Calculated properties

formula  space group  case  functional  remark  result  lab value
ordered InSe₀.₅S₀.₅  R3m, No. 160  2D form, 1-layer slab  PBE+D3(BJ)  -  energy of cleavage 0.3 J/m2  -
rock-salt HfN  -  (001) surface plane, thickness t = 4.5 Å  DFT (r2SCAN)  -  work function φ 2.8 eV  HfN (Fm-3m): work function 3.7 eV
MnMoN₂  P6₃/mmc, No. 194  (112̄0) surface plane, thickness t = 4.2 Å  DFT (r2SCAN)  doubtful  work function φ 4.3 eV  -
ordered Hf₀.₅Ti₀.₅O₂  P4̄2₁m, No. 113  neutral Hf vacancy (V(Hf)), 24-atom cell, μi = μi(pure element)  PET-OMat-S (machine-learned potential)  -  defect formation enthalpy ΔHf 15.9 eV  -
Cu2GeSe3  Cc  (010) surface, 17.6 Å film  SevenNet-0 (machine-learned potential)  -  surface energy per unit area 0.3 J/m2  -
Os  P63/mmc  Ag substituting for Os, 1 in 36  RPBE  -  DOS within ~0.4 eV of EF 0.615 states/eV per atom  -
Li₃As  Fm3̄m, No. 225  neutral Li vacancy (V(Li)) (next to 4 As and 4 Li), 64-atom host supercell  PW91  -  calculated largest energy gap near the Fermi level 1.217 eV; calculated energy gap between occupied and unoccupied states 0.000 eV  -
Pb₂CdAs₂  Cmc2₁, No. 36  (100) surface plane, thickness t = 4.5 Å  DFT (PBEsol)  doubtful: it includes the strain energy of another functional's geometry  surface energy per unit area 0.4 J/m2  -